Calculated properties

crystal	symmetry	case	method	remark	result
antipolar orthorhombic Pbca HfO2 with 3.12% uncompensated O vacancies on the O sites	-	clamped to the polar phase's (111) plane at +2% biaxial strain, in its own lowest orientation, Hf32O62 cell	HSE06 on r²SCAN+rVV10 geometries	not checked against measurements	shift of the highest occupied level from its position in the polar Pca2_1 film, using anion alignment -0.01 eV; CBM position referenced to the CBM of the polar Pca21 film, using anion alignment 0.06 eV
monoclinic ZrO2	P2_1/c	point defect C_i, net spin 0 μB at charge +2 and 1 μB at charge +1	HSE06	one charge is never the lowest (negative U); such energies were too low in their lab check	vertical luminescence energy for conduction-band electron capture, initial defect charge +2 0.34 eV; vertical optical ionization energy, electron to the conduction band, initial charge state +1 3.21 eV
α-Ga2O3 (R-3c) with F/(F+O) = 2.08% (1.3×10²¹ cm⁻³)	-	periodic array of neutral dopants, at the undoped r2SCAN lattice, no spin-orbit coupling	r²SCAN	the same calculation in HSE06 missed its lab check	rigid-band electron optical effective mass of the undoped host at equal carrier density 0.438 m_e; unscreened plasma energy of the undoped host in the rigid-band approximation at the same electron concentration 2.02 eV
bare monoclinic HfO2(-111)	-	one impact of a neutral 25 eV N atom, incident along the normal, on a line that passes 0.80 Å from O 1.2 Å below the top and 1.59 Å from Hf 1.2 Å below the top, slab at 0 K	r²SCAN	not checked against measurements; one trajectory, not a mean	residual energy change of the relaxed slab with the N and everything it emitted, at rest, versus the pristine slab and the isolated projectile -1.62 eV
SnO2 in non-crystalline form	-	one N2 molecule, at one cell's bottleneck, centred 1.64 Å from the nearest atom of the undisturbed glass, closest contact N to O 2.26 Å, at the transition state	r²SCAN+rVV10	a learned potential made the glass; for the intact gas, which may also react with the glass; what the saddle joins is unconfirmed; the top is approximate, as no saddle converged	molecular Bader charge -0.19 e; length of the intramolecular bond (r_intra) 1.121 Å; largest shift in position of a host atom 0.73 Å; strain energy stored in the glass 1.54 eV
gas-phase dissociation W(vtms)(CO)4⁺ (rearranged) → W(CO)4⁺ + SiMe3(vinyl)	-	vtms: vinyltrimethylsilane	ωB97M-V//ωB97X-D3(BJ)	not checked against measurements; far from the other functionals	energy of dissociation at 0 K 2.94 eV
beta-Si3N4	-	(C_Si–C_Si) defect complex, net spin 1 μB at charge -1 and 0 μB at charge -2, in a metastable form at charge -1	DD-r²SCAN	one charge is never the lowest (negative U); such values missed their lab check	energy released on relaxing charge state -1 from the equilibrium geometry of charge state -2 to its own 0.89 eV; Huang–Rhys factor on the q = -1 potential energy surface, starting from the q = -2 structure 11; ħω_eff, charge state q = -1, along the -1/-2 configuration coordinate 75 meV; energy released on relaxing charge state -2 from the equilibrium geometry of charge state -1 to its own 0.96 eV; Huang–Rhys factor on the q = -2 potential energy surface, starting from the q = -1 structure 11; ħω_eff, charge state q = -2, along the -1/-2 configuration coordinate 82 meV
a-GaZnO (Ga:Zn = 1:5)	-	O atom (bonded to 4 Zn; 3.10 Å from the defect) at an O vacancy holding two H (charge 0; as two H on metals; the missing O was bonded to 2 Ga and 1 Zn; nearest metals Ga at 1.8 Å, Zn at 2.0 Å, Ga at 2.8 Å, Zn at 3.2 Å and Zn at 3.3 Å)	r²SCAN	such values missed their lab check; a learned potential made the glass; includes a lasting rearrangement of the glass; the sign means little, as η is near 1	¹⁷O quadrupole coupling C_Q (eQV_zz/h) -2.75 MHz; electric-field-gradient (EFG) asymmetry η 0.91
RuSi	Pm-3m	dissolved Au, rich limits set by the pure elements or spontaneous vacancies, ignoring other compounds	r²SCAN	not checked against measurements; this route is in doubt	activation energy for interstitial diffusion at equilibrium under Ru-rich conditions, referenced to the most stable site 7.36 eV; activation energy for interstitial diffusion at equilibrium under Si-rich conditions, referenced to the most stable site 7.09 eV
dissociation of adsorbed Ir(MeCp)(cyclo[CCH2CH2CHCHCH2CH2CH]) into adsorbed Ir(MeCp) and adsorbed cyclo[CCH2CH2CHCHCH2CH2CH] on iridium(100)	-	-	RPBE//rev-vdW-DF2	this method puts whole depositions too far uphill; an adsorbate's ring lies on the surface, and has nearly left its metal	energy change of the surface reaction, each species adsorbed on its own -0.82 eV
AlH2(EtCp) adsorbed on Al/Ru-terminated RuAl(110)	-	-	detailed balance with unit sticking on rev-vdW-DF2	this method missed its lab check on binding energies; an adsorbate's ring lies on the surface, and has nearly left its metal	base-10 logarithm of the desorption rate constant in s⁻¹ at 200 °C -27.8; base-10 logarithm of the desorption rate constant in s⁻¹ at 300 °C -19.6; base-10 logarithm of the desorption rate constant in s⁻¹ at 400 °C -13.8
SiO2 (amorphous, surface OH: 4.1 nm⁻²)	-	band of the O-H stretch of hydrogen-bonded OH bonded to Si (the lower in wavenumber of 2 such; one mode per cell) at the reacting site before the step O-H* + O-Hf(OH)3* → (O)2Hf(OH)2* + H2O (earlier: HfCl4 binds at O-H and loses Cl as HCl, then H2O replaces the grafted group's Cl with OH, releasing HCl (three times)), 1.5 nm² cell	rev-vdW-DF2	not checked against measurements; one small patch, and a learned potential made the glass	IIR per cell (E ⊥ surface) 520 km/mol
CH4* on Co/Si-terminated CoSi(100) precovered with 6.8 CH3/nm²	-	1.17 nm² cell	rev-vdW-DF2	-	net Bader charge of the adsorbate -0.01 e; work function shift upon adsorption -0.04 eV; highest harmonic vibrational frequency of the adsorbate 3054 1/cm
TaN	P-6m2	Cd diffusing by the vacancy mechanism, on Ta's site, paired with a vacancy of Ta, rich limits set by the pure elements or spontaneous vacancies, ignoring other compounds	PBEsol on r²SCAN geometries	the same calculation in r2SCAN missed its lab check; diffusion in real samples may be far faster	diffusion activation energy at the equilibrium vacancy concentration under Ta-rich conditions 6.55 eV; diffusion activation energy at the equilibrium vacancy concentration under N-rich conditions 3.88 eV
GaN	-	(V_N–Mn_Ga) defect complex, net spin 3 μB at charge +2 and 4 μB at charge +1	DD-r²SCAN	such values missed their lab check	vertical luminescence energy for conduction-band electron capture, initial defect charge +2 2.16 eV; vertical optical ionization energy, electron to the conduction band, initial charge state +1 3.54 eV; vertical PL energy, valence band hole captured by the defect at q = +1 0.15 eV; vertical hole photoionization energy of the defect in charge state +2 1.53 eV
otherwise clean AlN(10-10)	-	reaction H2(g) + C2H5* → H* + C2H6(g) (exchange with a surface group; the molecule's H atom bonds to the surface group's C atom, and the rest of the molecule stays on the surface) at a surface Al atom, a neighbouring N bears H, 1.23 nm² cell	transition-state theory on rev-vdW-DF2//r²SCAN+rVV10	not checked against measurements	log10 of the number of barrier crossings per second per free site from the gas at 1 Torr, 1100 °C 1.1; log10 of the number of barrier crossings per second per free site from the gas at 1 Torr, 1350 °C 1.5; log10 of the number of barrier crossings per second per free site from the gas at 1 Torr, 1600 °C 1.8
Mn_Mo + H adatom pair in a suspended 2H-MoSe2 monolayer	-	-	r²SCAN+rVV10	-	favoured charge state q for EF in the middle of the gap 0.00 e
a-Ta2O5 functionalized with OH at 4.7 groups/nm²	-	Zr atom (in C4H14N2OZr; bonded to O and 2 N, and to 3 O of the surface) of the adsorbed product of the step O-Zr(NMe2)3* + H2O → O-Zr(NMe2)2(OH)* + HNMe2 (earlier: Zr(NMe2)4 binds at O-H and loses NMe2 as HNMe2), coverage 0.79 per nm²	HSE06 ΔSCF on r²SCAN+rVV10 geometries	not checked against measurements; one small patch, and a learned potential made the glass; the surface is metastable, as it has a lower form; one NMe2 had taken a further hydrogen beforehand, which the equation doesn't show; the product may have lower forms; less sure for a transition metal in a compound	ΔEB(Zr 3d5/2) vs. Zr bonded to 4 N in the free Zr(NMe2)4 molecule 1.31 eV
alpha-quartz GeO2	-	(H_i–V_O) defect complex, charge -1, C2 symmetry, local vibrational mode: the 2nd highest of 4, a bend or wag of H across its bond to O	r²SCAN	the structure may be metastable in r2SCAN	harmonic frequency shift on replacing the defect's hydrogen with deuterium -310.4 1/cm; ν(H)/ν(D) (harmonic, H → D at the defect) 1.398; change in harmonic vibrational frequency on ¹⁸O labelling of one ¹⁶O lying 0.97 Å from the H of the defect -1.8 1/cm
a-GaZnO (Ga:Zn = 5:1)	-	O atom (bonded to 3 Ga and 1 Zn; 3.95 Å from the defect) at an O vacancy (charge 0; the missing O was bonded to 3 Ga; nearest metals Ga at 1.5 Å, Ga at 1.6 Å, Ga at 2.3 Å, Ga at 3.4 Å and Ga at 3.4 Å)	r²SCAN	not checked against measurements; a learned potential made the glass; with the core hole its sign may differ	O 1s XPS binding energy shift (initial-state approximation) referenced to the mean of all O sites in the defect-free film -0.11 eV; initial-state oxygen 1s core-electron binding energy minus that of the same atom without the defect -0.05 eV
SnS-type monolayer SnSiS2 with Si and S in the upper half and Sn and S in the lower half	-	relaxed from a polar start	HSE06 on r²SCAN+rVV10 geometries	not checked against measurements; another form is lower than the polar one	Γ-point valence band edge referenced to the upper vacuum level -6.100 eV; vacuum-aligned CBM at Y (top-side vacuum reference) -4.551 eV
ordered Hf0.5Zr0.5O2	Pc	(Y_Zr–Sc_Hf) defect complex, polar orthorhombic phase, Hf and Zr in alternate (001) planes, charge 0	r²SCAN	-	Bader charge on a single O atom at 3.0 Å from the defect centre -1.34 e; Bader charge on a single O atom at 3.4 Å from the defect centre -1.33 e; Bader charge on a single O atom at 3.7 Å from the defect centre -1.33 e; Bader charge on a single O atom at 3.8 Å from the defect centre -1.35 e; Bader charge on a single O atom at 3.9 Å from the defect centre -1.32 e; average net Bader charge of 2 oxygen atoms at a distance of 4.0 Å from the defect centre -1.34 e
gaseous Y(OMe)	-	name: methoxoyttrium	G0W0@ωB97X-D3(BJ)//ωB97X-D3(BJ)	not checked against measurements	ionisation energy of occupied level 7, counted from the highest, degenerate levels grouped 33.4 eV; ionisation energy of occupied level 8, counted from the highest, degenerate levels grouped 33.9 eV
4H-SiC	P63mc	Be on Si's site next to Cl on C's site, on the hexagonal site of C and the quasi-cubic site of Si, net spin 0 μB at charge +1 and 1 μB at charge 0, in a metastable form at charge +1	HSE06	depends on the cell's size; such values missed their lab check	energy released on relaxing charge state +1 from the equilibrium geometry of charge state 0 to its own 0.70 eV; Huang–Rhys factor on the q = +1 potential energy surface, starting from the q = 0 structure 13; ħω_eff, charge state q = +1, along the +1/0 configuration coordinate 51 meV; energy released on relaxing charge state 0 from the equilibrium geometry of charge state +1 to its own 0.43 eV; Huang–Rhys factor on the q = 0 potential energy surface, starting from the q = +1 structure 8.1; ħω_eff, charge state q = 0, along the +1/0 configuration coordinate 46 meV